At the DFT (LDA) level, YTl₂BiS₄ (P2/m) (remark: doubtful: it includes the strain energy of another functional's geometry) shows an E_form of -1.0 eV per atom.

According to DFT-PBEsol, ZrPdGeSi (Pmn2₁) (remark: without LO-TO splitting) has a top zone-centre optical mode of 331 cm^-1.

At the hybrid DFT (HSE06) level, CaLu₂AlO (P4/mmm) (remark: without LO-TO splitting) shows a top zone-centre optical mode of 414 cm^-1.

At the hybrid DFT (HSE06) level, HfPd₆Cd (P4/mmm) shows an E_form of -0.8 eV per atom.

At the DFT (r2SCAN) level, Pt₅AgSi (P4/mmm) shows a phonon-limited in-plane resistivity ρab at room temperature of 12.76 uOhm cm, a ρph(300 K) along c of 15.01 uOhm cm, an electron-phonon coupling parameter of 0.434 and an electronic mean free path at room temperature of 7.794 nm.

According to DFT (r2SCAN), MgZr₂Rh (P4mm) (at p = 1.5 GPa) has an average DOS within approximately ±0.2 eV of the Fermi level of 0.456 states/eV per atom and a Fermi-surface average of vF of 4.258 10⁵ m/s.

According to DFT (r2SCAN), InBSb₂ (P4̄m2) (-1% [100] uniaxial strain) has a mean atomic volume of 26 A^3/atom.

At the DFT (r2SCAN) level, Ba₂HgO₂Br₂ (C2/m) shows a mean atomic volume of 27 A^3/atom.